First-principles data

Q: What does BLYP give for Rb2CuCl4 (Cmce)?
A: The spin moment of Cu is 0.51 μB.